DFT (r2SCAN) predicts that RbGaSe2 (space group C2/c) has a total magnetic moment per atom of 0.00 Bohr magnetons per atom. DFT-PBE gives AuO(IO3) (space group P21/m) (nonmagnetic calculation) a formation energy of -0.17 eV atom⁻¹.